Simulation summary

With r2SCAN meta-GGA, we obtain for YSiO (R-3m) a mean Bader charge (Y) of 2.08 e, a mean Bader charge (Si) of -0.63 e and a mean Bader charge (O) of -1.46 e.
With r2SCAN+rVV10, we obtain for RbPuTe4 (P4/nbm) a mean Bader charge (Rb) of 0.79 e, a mean Bader charge (Pu) of 1.57 e and a mean Bader charge (Te) of -0.59 e.
With r2SCAN meta-GGA, we obtain for Mg1 Mn2 Pd9 (P4/mmm) a mean Bader charge (Mg) of 1.62 e, a mean Bader charge (Mn) of 0.98 e and a mean Bader charge (Pd) of -0.40 e.
Calculations on Li3IrF7 (Cm) with r2SCAN meta-GGA yield a mean Bader charge (Li) of 0.92 e, a mean Bader charge (Ir) of 2.19 e and a mean Bader charge (F) of -0.71 e.
Calculations on Rb3Mg2NpS6 (C2/m) with r2SCAN+rVV10 yield a mean Bader charge (Rb) of 0.79 e, a mean Bader charge (Mg) of 1.71 e, a mean Bader charge (Np) of 2.08 e and a mean Bader charge (S) of -1.31 e.
Calculations on Au1 Ge1 Rb1 S3 (C2/m) with r2SCAN+rVV10 yield a mean Bader charge (Rb) of 0.85 e, a mean Bader charge (Au) of 0.03 e, a mean Bader charge (Ge) of 1.41 e and a mean Bader charge (S) of -0.76 e.
Calculations on AgPbCl3 (Cm) with r2SCAN+rVV10 yield a mean Bader charge (Ag) of 0.62 e, a mean Bader charge (Pb) of 1.32 e and a mean Bader charge (Cl) of -0.65 e.
Calculations on Ca1 Ge3 La2 Pd4 (P-4m2) with r2SCAN meta-GGA yield a mean Bader charge (Ca) of 1.27 e, a mean Bader charge (La) of 1.57 e, a mean Bader charge (Pd) of -0.85 e and a mean Bader charge (Ge) of -0.35 e.
Calculations on TbSnGe (Cmcm) with r2SCAN meta-GGA yield a mean Bader charge (Tb) of 1.49 e, a mean Bader charge (Sn) of -0.50 e and a mean Bader charge (Ge) of -0.99 e.
Calculations on Ag2 Se4 V1 (P-42m) with r2SCAN+rVV10 yield a mean Bader charge (Ag) of 0.29 e, a mean Bader charge (V) of 1.40 e and a mean Bader charge (Se) of -0.49 e.
With r2SCAN+rVV10, we obtain for As4 Ba4 Ge1 (P4_2/nmc) a mean Bader charge (Ba) of 1.33 e, a mean Bader charge (Ge) of 0.27 e and a mean Bader charge (As) of -1.39 e.
With r2SCAN+U, we obtain for O8 Pu1 Rb4 Y3 (R-3m) a mean Bader charge (Rb) of 0.80 e, a mean Bader charge (Y) of 2.17 e, a mean Bader charge (Pu) of 2.01 e and a mean Bader charge (O) of -1.47 e.
With r2SCAN+U, we obtain for Pb2Cu(AsO4)2 (C2/m) a mean Bader charge (Pb) of 1.51 e, a mean Bader charge (Cu) of 1.25 e, a mean Bader charge (As) of 2.78 e and a mean Bader charge (O) of -1.23 e.
With r2SCAN meta-GGA, we obtain for Co1 Nb1 Ni4 (F-43m) a mean Bader charge (Nb) of 1.35 e, a mean Bader charge (Co) of 0.08 e and a mean Bader charge (Ni) of -0.36 e.
Calculations on RbIn2CrBr6 (P21/c) with r2SCAN+U+rVV10 yield a mean Bader charge (Rb) of 0.85 e, a mean Bader charge (In) of 0.73 e, a mean Bader charge (Cr) of 1.50 e and a mean Bader charge (Br) of -0.63 e.
Calculations on Sb2 Se1 Y3 (P-3m1) with r2SCAN+rVV10 yield a mean Bader charge (Y) of 1.73 e, a mean Bader charge (Sb) of -1.80 e and a mean Bader charge (Se) of -1.59 e.